We ran r2SCAN meta-GGA on the Na1 S2 Y1(112̄0) surface [R3̄m, No. 166] (9.8 Å film) and found that its mean distance to the nearest neighbour is 2.697 Å, its distance between the film's outermost nuclei is 7.991 Å and its shortest distance between two atoms is 2.614 Å.
When a neutral Te-on-Sb antisite in Li3SbTe4 [P-43m] (32-atom cell) is calculated with PBE+D3(BJ), the net spin moment of the cell is 0.999 μB and the largest spin moment on one atom is 0.245 μB.
When the (10-10) surface of wurtzite AlN [P63mc] (10.8 Å film) is calculated with r2SCAN meta-GGA, the surface energy is 2.41 J/m².
We ran SCAN on As4 Sc1 Th3 [Pm3̄m, No. 221] and found that its volume is 25.8 Å³ per atom.
When the (11-20) surface of α-LiAlO2 [R-3m] (8.5 Å film) is calculated with r2SCAN meta-GGA (remark: doubtful: it includes the strain energy of another functional's geometry), the surface energy is 2.26 J/m².
We ran PET-OMat-S (machine-learned potential) on a neutral Te antisite on the Ga site in rock-salt GaTe [Fm3̄m, No. 225] (32-atom cell, Ga-rich) and found that its formation energy is 0.78 eV.
We ran RPBE on Ag1 Bi1 In1 [Imm2, No. 44] and found that its computed band gap is 0.00 eV.
When the B2 NiAl(110) surface (4.1 Å film) is calculated with optB88-vdW, the density of states within about 0.2 eV of the Fermi level is 0.768 states/eV per atom.